First-principles data

## Co2ZrHfMg3Ba2 (Pm)
PBEsol results
remark: doubtful: it includes the strain energy of another functional's geometry
energy of mixing from Ba2Mg3Zr2Co2 and Ba2Mg3Hf2Co2 in the P2/m structure: 0.249 meV/atom